1. gaseous ScOF, name: fluorooxoscandium: ωB97X-D3(BJ) Hirshfeld charge on the Sc atom 0.96 e, Hirshfeld charge on the O atom -0.58 e, Hirshfeld charge on the F atom -0.39 e
2. gaseous ScCl2I, name: dichloroiodoscandium: ωB97X-D3(BJ) Hirshfeld charge on the Sc atom 0.62 e, Hirshfeld charge on each Cl atom -0.23 e, Hirshfeld charge on the I atom -0.16 e
3. gaseous ScMe2⁺, singlet, cation of: dimethylscandium: ωB97X-D3(BJ) Hirshfeld charge on the Sc atom 1.17 e, Hirshfeld charge on each methyl ligand -0.09 e
4. gaseous Sc(SH)3⁻, doublet, anion of: tris(sulfanyl)scandium: ωB97X-D3(BJ) Hirshfeld charge on the Sc atom 0.15 e, Hirshfeld charge on each sulfanyl ligand -0.39 e, Hirshfeld spin population on the Sc atom 0.92, lowest Hirshfeld spin population on one sulfanyl ligand 0.02, highest Hirshfeld spin population on one sulfanyl ligand 0.04
5. gaseous ScBr3⁻, doublet, anion of: scandium tribromide: ωB97X-D3(BJ) Hirshfeld charge on the Sc atom 0.15 e, Hirshfeld charge on each Br atom -0.38 e, Hirshfeld spin population on the Sc atom 0.95, Hirshfeld spin population on each Br atom 0.02
6. gaseous ScCl2(NEtMe)⁺, doublet, rearranged, cation of: dichloro(ethylmethylamido)scandium: ωB97X-D3(BJ) Hirshfeld charge on the Sc atom 0.69 e, Hirshfeld charge on each Cl atom -0.17 e, Hirshfeld spin population on the Sc atom 0.03, Hirshfeld spin population on each Cl atom 0.01
7. gaseous Sc(SH)2, name: bis(sulfanyl)scandium: ωB97X-D3(BJ) Hirshfeld charge on the Sc atom 0.53 e, Hirshfeld charge on each sulfanyl ligand -0.26 e, Hirshfeld spin population on the Sc atom 0.94, Hirshfeld spin population on each sulfanyl ligand 0.03
8. gaseous Sc(OH)2⁺, singlet, cation of: dihydroxoscandium: ωB97X-D3(BJ) Hirshfeld charge on the Sc atom 1.29 e, Hirshfeld charge on each hydroxo ligand -0.14 e
9. gaseous Sc(SH)3⁺, doublet, cation of: tris(sulfanyl)scandium: ωB97X-D3(BJ) Hirshfeld charge on the Sc atom 0.81 e, least positive Hirshfeld charge on one sulfanyl ligand -0.04 e, most positive Hirshfeld charge on one sulfanyl ligand 0.12 e, Hirshfeld spin population on the Sc atom 0.01, lowest Hirshfeld spin population on one sulfanyl ligand 0.00, highest Hirshfeld spin population on one sulfanyl ligand 0.50
10. gaseous ScCl2(OMe), name: dichloro(methoxo)scandium: ωB97X-D3(BJ) Hirshfeld charge on the Sc atom 0.75 e, Hirshfeld charge on each Cl atom -0.28 e, Hirshfeld charge on the methoxo ligand -0.20 e
11. gaseous ScCl3(AsH3)⁺, doublet, cation of: (arsine)trichloroscandium: ωB97X-D3(BJ) Hirshfeld charge on the Sc atom 0.72 e, Hirshfeld charge on each Cl atom -0.12 e, Hirshfeld charge on the arsine ligand 0.63 e, Hirshfeld spin population on the Sc atom 0.03, Hirshfeld spin population on each Cl atom 0.13, Hirshfeld spin population on the arsine ligand 0.59
12. gaseous ScCl3(CO)⁻, doublet, anion of: carbonyltrichloroscandium: ωB97X-D3(BJ) Hirshfeld charge on the Sc atom 0.32 e, least positive Hirshfeld charge on one Cl atom -0.38 e, most positive Hirshfeld charge on one Cl atom -0.35 e, Hirshfeld charge on the carbonyl ligand -0.23 e, Hirshfeld spin population on the Sc atom 0.38, lowest Hirshfeld spin population on one Cl atom 0.01
13. gaseous ScCl2(SMe)⁺, doublet, cation of: dichloro(methanethiolato)scandium: ωB97X-D3(BJ) Hirshfeld charge on the Sc atom 0.82 e, Hirshfeld charge on each Cl atom -0.13 e, Hirshfeld charge on the methanethiolato ligand 0.45 e, Hirshfeld spin population on the Sc atom 0.03, Hirshfeld spin population on each Cl atom 0.01, Hirshfeld spin population on the methanethiolato ligand 0.95
14. gaseous ScF, name: scandium monofluoride: ωB97X-D3(BJ) Hirshfeld charge on the Sc atom 0.32 e, Hirshfeld charge on the F atom -0.32 e
15. gaseous ScOCl, name: chlorooxoscandium: ωB97X-D3(BJ) Hirshfeld charge on the Sc atom 0.89 e, Hirshfeld charge on the O atom -0.55 e, Hirshfeld charge on the Cl atom -0.34 e
16. gaseous ScBr2(NH2)⁺, doublet, cation of: amidodibromoscandium: ωB97X-D3(BJ) Hirshfeld charge on the Sc atom 0.83 e, least positive Hirshfeld charge on one Br atom -0.08 e, most positive Hirshfeld charge on one Br atom -0.05 e, Hirshfeld charge on the amido ligand 0.30 e, Hirshfeld spin population on the Sc atom 0.00, lowest Hirshfeld spin population on one Br atom 0.01
17. gaseous ScMe3⁻, doublet, anion of: trimethylscandium: ωB97X-D3(BJ) Hirshfeld charge on the Sc atom 0.15 e, Hirshfeld charge on each methyl ligand -0.39 e, Hirshfeld spin population on the Sc atom 0.90, Hirshfeld spin population on each methyl ligand 0.04
18. gaseous ScHEt2⁺, doublet, cation of: diethylhydridoscandium: ωB97X-D3(BJ) Hirshfeld charge on the Sc atom 0.68 e, Hirshfeld charge on the lone H on the central Sc -0.19 e, least positive Hirshfeld charge on one ethyl ligand 0.07 e, most positive Hirshfeld charge on one ethyl ligand 0.44 e, Hirshfeld spin population on the Sc atom 0.14, Hirshfeld spin population on the lone H on the central Sc 0.01
19. gaseous Sc(NH2)⁻, doublet, anion of: amidoscandium: ωB97X-D3(BJ) Hirshfeld charge on the Sc atom -0.61 e, Hirshfeld charge on the amido ligand -0.39 e, Hirshfeld spin population on the Sc atom 0.99, Hirshfeld spin population on the amido ligand 0.01
20. gaseous ScHCl2⁺, doublet, rearranged, cation of: dichlorohydridoscandium: ωB97X-D3(BJ) Hirshfeld charge on the Sc atom 0.85 e, Hirshfeld charge on the H atom 0.20 e, least positive Hirshfeld charge on one Cl atom -0.19 e, most positive Hirshfeld charge on one Cl atom 0.14 e, Hirshfeld spin population on the Sc atom 0.98, Hirshfeld spin population on the H atom 0.00
21. gaseous ScCl2I⁻, doublet, anion of: dichloroiodoscandium: ωB97X-D3(BJ) Hirshfeld charge on the Sc atom 0.16 e, Hirshfeld charge on each Cl atom -0.39 e, Hirshfeld charge on the I atom -0.39 e, Hirshfeld spin population on the Sc atom 0.95, Hirshfeld spin population on each Cl atom 0.01, Hirshfeld spin population on the I atom 0.02
22. gaseous ScH⁺, doublet, cation of: scandium monohydride: ωB97X-D3(BJ) Hirshfeld charge on the Sc atom 1.17 e, Hirshfeld charge on the H atom -0.17 e, Hirshfeld spin population on the Sc atom 1.01, Hirshfeld spin population on the H atom -0.01